rhombohedral BaTiO3 | r²SCAN | spontaneous polarisation 44.0 μC/cm² | ferroelectric switching barrier (upper bound) 8.7 meV atom⁻¹ | polar double-well depth (upper bound) 8.7 meV atom⁻¹ | intrinsic coercive field Ec (upper bound) 3.8 MV/cm | total-energy difference E(nonpolar reference) − E(polar) 8.7 meV atom⁻¹ [lab value: spontaneous polarisation = 33 μC/cm² (rhombohedral perovskite, sample possibly not fully detwinned)]
Na3VO3S (space group #161) | r²SCAN | spontaneous polarisation 38.3 μC/cm² | ferroelectric switching barrier (upper bound) 147 meV atom⁻¹ | polar double-well depth (upper bound) 147 meV atom⁻¹ | intrinsic coercive field Ec (upper bound) 95.1 MV/cm | total-energy difference E(nonpolar reference) − E(polar) 147 meV atom⁻¹
YBiCr2O6 (space group R3) | r2SCAN+U | spontaneous polarisation 51.9 μC/cm² | ferroelectric switching barrier (upper bound) 10.5 meV atom⁻¹ | polar double-well depth (upper bound) 10.5 meV atom⁻¹ | intrinsic coercive field Ec (upper bound) 4.4 MV/cm | total-energy difference E(nonpolar reference) − E(polar) 10.5 meV atom⁻¹
TlBO2 (space group #76) | r²SCAN | spontaneous polarisation 9.3 μC/cm² | ferroelectric switching barrier (upper bound) 10.7 meV atom⁻¹ | polar double-well depth (upper bound) 10.7 meV atom⁻¹ | intrinsic coercive field Ec (upper bound) 17.8 MV/cm | total-energy difference E(nonpolar reference) − E(polar) 10.7 meV atom⁻¹
Zn2In2O5 (space group #194) | r²SCAN | spontaneous polarisation 0.0 μC/cm²
MgZnSeS (space group #156) | r²SCAN | spontaneous polarisation 58.6 μC/cm² | ferroelectric switching barrier (upper bound) 135 meV atom⁻¹ | polar double-well depth (upper bound) 135 meV atom⁻¹ | intrinsic coercive field Ec (upper bound) 40.6 MV/cm | total-energy difference E(nonpolar reference) − E(polar) 135 meV atom⁻¹
Sr3Gd4O9 (space group #146) | r²SCAN | spontaneous polarisation 14.8 μC/cm² | ferroelectric switching barrier (upper bound) 3.8 meV atom⁻¹ | polar double-well depth (upper bound) 3.8 meV atom⁻¹ | intrinsic coercive field Ec (upper bound) 3.8 MV/cm | total-energy difference E(nonpolar reference) − E(polar) 3.8 meV atom⁻¹
AuGaS2 (space group #9) | r²SCAN | spontaneous polarisation 64.4 μC/cm² | ferroelectric switching barrier (upper bound) 272 meV atom⁻¹ | polar double-well depth (upper bound) -46.9 meV atom⁻¹ | intrinsic coercive field Ec (upper bound) 120 MV/cm | total-energy difference E(nonpolar reference) − E(polar) -46.9 meV atom⁻¹